DFT results

COOH* on W(110)
functional: rev-vdW-DF2
net charge of the adsorbed species by Bader analysis: -0.95 e
work function shift on adsorption at 1 adsorbate per 1.14 nm²: -0.06 eV
highest-frequency harmonic mode of the adsorbate: 3580 cm-1

4-layer stack of InSe in AbbA BccB CaaC AbbA stacking, site letters run upward through the stack, cations lowercase and anions uppercase
functional: optB86b-vdW
remark: not checked against measurements
V_2 − V_1 (mean electrostatic potential at each layer's atoms, layers numbered from the bottom): 11.8 mV
V_3 − V_2 (mean electrostatic potential at each layer's atoms, layers numbered from the bottom): -6.5 mV
V_4 − V_3 (mean electrostatic potential at each layer's atoms, layers numbered from the bottom): -27.0 mV

scission of CH$_{2}$CH* into C$_{2}$H$_{2}$* and H* on the (011) face of IrSi terminated by Si (axes b < a < c)
functional: r2SCAN+rVV10//rev-vdW-DF2
remark: not checked against measurements
reaction energy for separately adsorbed reactants and products: 0.09 eV

F on O's site in amorphous Ga-Zn oxide (Ga:Zn = 1:2), at an O site originally bonded to Ga at 1.89 Å, Zn at 1.96 Å, Zn at 2.01 Å, Zn at 2.02 Å
functional: HSE06
remark: a learned potential made the glass; not checked against measurements; one site in one model; the ion has left its site, so it's more like an interstitial near a neutral vacancy
(1−/1+) CTL below the CBM: -0.49 eV

hydroxylated monoclinic ZrO$_{2}$(-111) facet bearing 4.5 bridging OH groups per square nanometer, reaction Hf(OtBu)4 → Hf(OtBu)3* + OtBu* (Hf(OtBu)4 = tetrakis(tert-butoxo)hafnium), surface cell area 1.33 nm², p = 10 Pa
functional: transition-state theory on rev-vdW-DF2//r2SCAN+rVV10
remark: this method missed its lab check on sticking probabilities; a lower path may exist; crowded by its periodic images; includes a rearrangement of the surface; the saddle may be that of another motion; with estimated vibrations
log10 of the rate constant from the adsorbed state in s⁻¹ at 250 °C: 3.8

gas-phase dissociative ionization e⁻ + Ir(MeCp)(CO) → Ir(MeCp)⁺ + CO + 2 e⁻
functional: ωB97M-V//ωB97X-D3(BJ)
remark: not checked against measurements; a ground state's spin is unsure
E$_{th}$ (thermochemical, 0 K): 9.00 eV

polar orthorhombic (Pca21) ZrO2 with Al on 6.25% of the cation sites and compensating vacancies on 1.56% of the O sites, clamped to the polar phase's (001) plane at -3% biaxial strain, in its own lowest orientation, one quasi-random Zr30Al2O63 cell
functional: r2SCAN
remark: not checked against measurements
total energy difference with respect to the Pca2_1 ferroelectric film: -52.1 meV per formula unit

MgO, P-on-O substitution, charge -1, atom: Mg with 5 O at 1.98 to 2.19 Å and 1 P at 2.27 Å, 2.3 Å from the defect
functional: r2SCAN ΔSCF
remark: such values missed their lab check, which had only other elements; the frozen core may make Mg's shifts 10 to 20% too large
Mg 2p core-electron binding energy shift (ΔCEBE) relative to the pristine lattice: -1.06 eV
initial-state contribution to the Mg 2p core-level shift relative to the perfect crystal: -0.74 eV
final-state relaxation contribution to the Mg 2p BE shift from the perfect-lattice value: -0.32 eV

alpha-quartz SiO2 (P3221), B on Si's site next to a vacancy of O, net spin 1 μB at charge 0 and 0 μB at charge -1
functional: HSE06
remark: the pair isn't bound at some charges; such values missed their lab check
ΔE$_{rel}$ at q = 0, initial geometry q = -1: 2.95 eV
ΔE$_{rel}$ at q = -1, initial geometry q = 0: 1.82 eV

PtAl (No. 198), interstitial Cl
functional: r2SCAN + defect scattering theory
remark: not checked against measurements; only the initial slope, as a whole at.% may add far less; a host atom left its site as it relaxed
dilute-limit defect resistivity per at.%: 157 μΩ cm per at.%

*SiBrI$_{3}$ → *SiBrI$_{2}$ + *I on Mo$_{3}$Si(110) (Si-terminated)
functional: rev-vdW-DF2
remark: this method missed its lab check; the barrier may be too low, as DFT didn't follow the whole path; it probably has a faster way to split
E$_{a}$ from the adsorbed reactant: 0.18 eV
E$_{TS}$ relative to the gas-phase reactant: -2.31 eV

tetragonal (P42/nmc) Hf0.5Zr0.5O2 with La on 12.5% of the cation sites and Ta on 12.5% of the cation sites, stress-free, one quasi-random Hf12Zr12La4Ta4O64 cell
functional: r2SCAN
remark: not checked against measurements; the tetragonal cell is distorted, and is tetragonal only on average
shortest axis of the pseudocubic unit cell: 5.154 Å
intermediate pseudocubic lattice parameter: 5.171 Å
max(a$_{pc}$, b$_{pc}$, c$_{pc}$): 5.305 Å